Calculations on TaWCSi in R3m with HSE06 yield an electronic density of states near the Fermi level (within about 0.2 eV) of 0.591 states/eV per atom and an average electron speed at the Fermi level of 5.099 10⁵ m/s. With HSE06+BSE, we obtain for La₂Al₃LuO₉ (lanthanum aluminum lutetium oxide) in P3m1 an index of refraction at 589 nm (excitons included) of 2.147. Calculations on Ti₃MoC₃N in R3m with HSE06 (remark: doubtful: it includes the strain energy of another functional's geometry) yield a ΔH_f of -0.99 eV per atom. With PBEsol, we obtain for ordered NaTaSe₁.₅S₀.₅ in P3m1 a compression modulus of 74 GPa.